Simulation summary

monoclinic Cd2HgTe3 (space group Pm, no. 6), substitutional Zn impurity at the Cd site (Zn_{Cd}) (site 4 of 4), site fraction 1/8; WC (remark: doubtful: it includes the strain energy of another functional's geometry); substitution energy 0.01 eV
stishovite (O2Si) (space group P42/mnm, no. 136), (1 1 0) surface, 6.0 Å thick film; HSE06; electron affinity 3.64 eV [observed: O2Si (amorphous): electron affinity 0.9 eV (300 K, approximate)]
rhombohedral AuCrS2 (space group R-3m, no. 166), (11-20) surface, 7.1 Å thick film; PBE; electron affinity 4.89 eV
rhombohedral CrNaSe2 (space group R-3m, no. 166); PBE; largest spin moment on one atom 3.011 μB [observed: ordered moment 2.3 μB (for Cr, neutron diffraction)]